First-principles data

We ran SCAN on a sheet of GeSe$_4$Sn (remark: doubtful) and found that its mean electron mass is 0.37 electron masses. When O$_7$TaY$_3$ (C222$_1$) is calculated with revTPSS, the mean electron mass is 1.13 electron masses. We ran PBEsol on MgS$_3$Se$_2$Zn$_4$ (R3m) (-2.4% (0001) biaxial strain) and found that its mean electron mass is 0.15 electron masses. When BrCuIK (R3m) (at a pressure of 1.5 GPa) is calculated with PBEsol, the mean electron mass is 0.25 electron masses. We ran r2SCAN on aluminum tantalate (AlTaO$_4$) (P-4m2) (remark: doubtful) and found that its mean electron mass is 0.84 electron masses. When CsF$_6$Rb$_2$Sc (I4/m) is calculated with LDA, the mean electron mass is 0.50 electron masses. When AlIn$_3$P$_4$ (P-43m) is calculated with PBE, the mean electron mass is 0.09 electron masses. When Mg$_5$PbS$_3$Se$_3$ (Cm) (at a pressure of 2 GPa) is calculated with PBEsol, the mean electron mass is 0.33 electron masses. We ran revPBE+D3(BJ) on Al$_3$InN$_4$ (P3m1) and found that its mean electron mass is 0.27 electron masses. When CuCr4VS8 (F-43m) is calculated with PBE (remark: not the ground state), the mean electron mass is 1.20 electron masses. We ran r2SCAN on AlBiO$_6$Sc$_2$ (P-6m2) (at a pressure of 16 GPa) (remark: doubtful) and found that its mean electron mass is 1.76 electron masses. We ran revPBE+D3(BJ) on Au$_2$K$_3$O$_2$Rb$_3$ (P-4m2) (remark: doubtful: the gap is so narrow that the bands may be inverted) and found that its mean electron mass is 0.34 electron masses.